Calculated properties

compound & symmetry & theory & result & measured \\
\hline
SrCO3 & P63mc & r2SCAN & density ρ 3.77 g/cm³; decomposition energy ΔE$_d$ (compound minus competing phases) 38 meV/atom; cohesive energy E$_c$ 6.01 eV atom⁻¹ & SrCO3 (strontianite, Pnma): density 3.7 g/cm³ \\
CsRbMoO$_4$ & P3m1 & r2SCAN & density ρ 4.04 g/cm³; decomposition energy ΔE$_d$ (compound minus competing phases) 9 meV/atom; cohesive energy E$_c$ 4.91 eV atom⁻¹ & - \\
La$_2$CBr$_2$ & R$\bar{3}$m & rev-vdW-DF2 & density ρ 5.34 g/cm³; decomposition energy ΔE$_d$ (compound minus competing phases) 155 meV/atom & - \\
SrZrPt & F$\bar{4}$3m & r2SCAN & density ρ 7.70 g/cm³; decomposition energy ΔE$_d$ (compound minus competing phases) 586 meV/atom; cohesive energy E$_c$ 4.61 eV atom⁻¹; N(E$_F$) 1.03 per eV per atom & - \\
InGaS2 & P-1 & r2SCAN & density ρ 4.36 g/cm³; decomposition energy ΔE$_d$ (compound minus competing phases) 48 meV/atom; cohesive energy E$_c$ 3.48 eV atom⁻¹ & - \\
K$_3$Au$_2$Tl$_3$ & P$\bar{6}$2m & r2SCAN+rVV10 & density ρ 7.31 g/cm³; cohesive energy E$_c$ 2.33 eV atom⁻¹; N(E$_F$) 0.588 per eV per atom & - \\
TlSbP2S6 & P21 & r2SCAN+rVV10 & density ρ 3.98 g/cm³; decomposition energy ΔE$_d$ (compound minus competing phases) -21 meV/atom; cohesive energy E$_c$ 3.46 eV atom⁻¹ & - \\
yttrium dodecaboride (YB$_{12}$) & Fm$\bar{3}$m & r2SCAN & density ρ 3.46 g/cm³; decomposition energy ΔE$_d$ (compound minus competing phases) -11 meV/atom; cohesive energy E$_c$ 6.30 eV atom⁻¹; N(E$_F$) 0.07 per eV per atom & density 3.44 g/cm³ (cubic, theoretical (X-ray) density) \\